The band of the symmetric In-O stretch of OH bonded to In and Zr (mixed with the Zr-O stretch of OH bonded to In and Zr; antisymmetric Zn-O stretch of O bonded to two Zn and Zr; one mode per cell) at the reacting site after the step O-ZrCl3* + H2O → O-ZrCl2(OH)* + HCl (earlier: ZrCl4 binds at O-H and loses Cl as HCl) on amorphous InGaZnO4 surface model (OH coverage = 6.9 nm⁻²) (1.2 nm² per periodic cell) was studied in PBEsol (remark: not checked against measurements; one small patch, and a learned potential made the glass; other bonds also changed, which the equation doesn't show; the product may have lower forms; less sure, as it couples to atoms that were held), where its infrared intensity (per cell, field normal to the surface) equals 7.7 km/mol.
N on O's site next to Ta on Hf's site in HfZrO4 (space group Pc) (polar orthorhombic phase, Hf and Zr in alternate (001) planes, charge -1, spin 1/2, on the O site with 2 Hf and 2 Zr at a mean 2.19 Å, about C1 symmetry, nucleus: O with 1 Hf at 2.01 Å, 1 Ta at 2.14 Å and 1 Zr at 2.15 Å, 2.14 Å from the atom with the most spin) was studied in HSE06, where its isotropic ¹⁷O hyperfine coupling a equals 0.44 MHz, its axial ¹⁷O hyperfine coupling b (A∥ = a + 2b) equals -3.15 MHz, its quadrupole coupling eQVzz/h of ¹⁷O equals 2.18 MHz, its field-gradient asymmetry η equals 0.47, its net spin on the atom (in its Voronoi cell) equals 0.039 electrons and its net p spin on the atom (in its PAW sphere) equals 0.005 electrons.
Within rev-vdW-DF2, Si on S's site in free-standing monolayer 1T-ZrS2 (remark: one charge is never the lowest in HSE06 (negative U); such values missed their lab check) is found to have a transition level above valence band (-1/-2) of 1.29 eV, a transition level below conduction band (-1/-2) of -0.16 eV and a transition level relative to the vacuum level (-1/-2) of -5.30 eV.
Within LAK with a full core hole on r²SCAN geometries, an O atom (neighbours Ga at 1.90 Å (which has 4 O), Zn at 1.97 Å (4 O), Zn at 2.03 Å (3 O), In at 2.17 Å (5 O); 2.61 Å from the defect) at an O vacancy (charge 0; the missing O was bonded to 1 Ga and 3 Zn; nearest metals Ga at 1.6 Å, Zn at 1.7 Å, Zn at 1.8 Å, Zn at 2.7 Å and Zn at 3.0 Å) in non-crystalline In–Ga–Zn oxide with [In]:[Ga]:[Zn] = 1:3:6 (broadening width 1 eV, energies corrected to reproduce the experimental peak in ZnO) (remark: not checked against measurements; a learned potential made the glass) is found to have a peak cross-section of the O K-edge absorption (1st of 2 peaks) of 1.39 Mb and a peak cross-section of the O K-edge absorption (2nd of 2 peaks) of 0.69 Mb.
O_i near the SiO2/4H-SiC interface on the polar c-plane faces (0.4 Å into the amorphous SiO2 from interface 2, the C face, (000-1), of 4H-SiC against SiO2, bonded to 1 C + 1 Si at charge +1, bonded to 3 Si at charge -2) was studied in HSE06 (remark: one site in one model; this method missed its lab check), where its isotropic O-17 hyperfine coupling of the atom with the most spin (charge state +1) equals -26.5 MHz.
Within r2SCAN, the Mg_Hf-Si_Hf associate in polar orthorhombic HfO2 (space group Pca21, no. 29) (charge -2, C1 symmetry, atom: the defect's Si, with 5 O as neighbours) (remark: the structure may be metastable in r2SCAN) is found to have an on-site force constant (stiffest axis, with all other atoms held) of 34.7 eV/Å², an on-site force constant (middle axis, with all other atoms held) of 24.0 eV/Å² and an on-site force constant (softest axis, with all other atoms held) of 20.8 eV/Å².
Cleavage fracture on (100) planes in IrSi (space group Pnma, no. 62) (MnP prototype, lattice b < a < c, step-terminated cut, 6.50 × 7.06 Å cell, cell angle 63°) was studied in RPBE on rescaled r²SCAN geometries (remark: not checked against measurements), where its relaxed work of separation (both faces together, for the lowest structure found in r2SCAN) equals 4.37 J/m².
Within r2SCAN, S substituting for Si at the coincidence interface of tetragonal MoSi2(110) with N-terminated WC-type TaN(0001) (substituting on the most open Si site, one solute atom per 0.71 nm², matched at 4:9 surface cells, rotated by 0.1°, TaN strained by 2.8% and 2.5%) (remark: not checked against measurements; an idealized interface, with no sites tried inside the TaN) is found to have a segregation energy from a substitutional site in bulk MoSi2 (negative if bound) of -1.37 eV.
Within r2SCAN, Ni at the (10-13)[1-210] symmetric tilt grain boundary in hcp Ru (substituting for Ru, 2.25 solute atoms per nm²) is found to have a shortest Ni-Ru distance of 2.49 Å, a Bader charge of the Ni solute of 0.01 e and an expansion normal to the boundary, relative to the clean one of -0.04 Å.
Within transition-state theory on HSE06-D3(BJ)//r²SCAN+rVV10, the etch step (*Ge)2GeF2 + Cl2(g) → (*Ge)GeClF2 + *GeCl (Cl2 breaking the Ge-Ge back bond; once the site has reacted with 1 F2) on Ge(111), with one F on each top Ge atom (1.25 nm² cell) (remark: r2SCAN+rVV10 missed its lab check on barriers; a lower path may exist; an adsorbed atom starts beneath the surface) is found to have a log10 of the rate of crossing the barrier in s⁻¹ (from the gas at 1 Torr, per free site, 25 °C) of -11.2, a log10 of the rate of crossing the barrier in s⁻¹ (from the gas at 1 Torr, per free site, 250 °C) of -5.3, a log10 of the rate of crossing the barrier in s⁻¹ (from the gas at 1 Torr, per free site, 600 °C) of -2.1, a log10 of the rate constant of crossing the barrier in s⁻¹ (from the adsorbed state, 25 °C) of -4.3 and a log10 of the rate constant of crossing the barrier in s⁻¹ (from the adsorbed state, 250 °C) of 2.7.
Within r²SCAN on HSE06 geometries, the Pd_Zr defect in monoclinic ZrO2 (space group P21/c, no. 14) (charge +1, spin 1/2, about C1 symmetry, nucleus: Zr with 7 O at 2.04 to 2.30 Å, 4.78 Å from the atom with the most spin) (remark: hardly checked against measurements for such a metal; a lower, rearranged state exists; the isotropic part lacks core polarization; in a test radical the isotropic part was over 25% off the all-electron value) is found to have an axial ⁹¹Zr hyperfine coupling b (A∥ = a + 2b) of -0.69 MHz.
An O atom (bonded to 3 Ga; 3.49 Å from the defect) at interstitial H (charge -1; as a hydroxyl; nearest metals Zn at 2.5 Å, Ga at 2.5 Å, Ga at 2.5 Å, Ga at 2.6 Å and Ga at 2.8 Å) in non-crystalline Ga-Zn oxide of metal composition Ga:Zn = 5:1 was studied in HSE06 on r²SCAN geometries (remark: such values missed their lab check; a learned potential made the glass; metals trap two of the electrons; includes a lasting rearrangement of the glass), where its quadrupole coupling C_Q of ¹⁷O equals 4.47 MHz.